At the HSE06-D3(BJ)//r²SCAN+rVV10 level, the reaction C3H9OSi* + H* → C3H10OSi at a full inhibitor layer of hexamethyldisilazane (bound by SiMe3(NHSiMe3) + H* → SiC3H9* + SiC3H11N; 2.5 per nm²) on amorphous HfO2 with 6.7 OH per nm² (1.19 nm² cell) (remark: r2SCAN+rVV10 missed its lab check on layers' densities and losses; one patch of a glass that a learned potential made) shows an activation barrier of 0.80 eV, a reaction energy with products adsorbed of 0.78 eV, a reaction energy ΔE, products fully separated of 2.31 eV and a product desorption energy of 1.53 eV.